{"compound": "Ge-substituted BAs (F-43m, As-site dopant fraction 3.12%, dopant concentration 1.1×10²¹ cm⁻³)", "system": "periodically repeated neutral dopants, lattice constants fixed at the undoped r2SCAN values, no SOC", "method": "TASK on r2SCAN geometries", "remark": "the same calculation in HSE06 missed its lab check", "m*_opt (holes) [m0]": 0.315, "unscreened plasma frequency [eV]": 2.24}
{"compound": "InAlP2 (P-4m2) with 3.12% of the P sites occupied by C (6.8×10²⁰ cm⁻³)", "system": "non-SOC calculation, ordered alloy host at its undoped r2SCAN lattice constants, periodic neutral impurity array", "method": "TASK on r2SCAN geometries", "remark": "the same calculation in HSE06 missed its lab check", "m*_opt (holes) [m0]": 0.667, "unscreened plasma frequency [eV]": 1.19}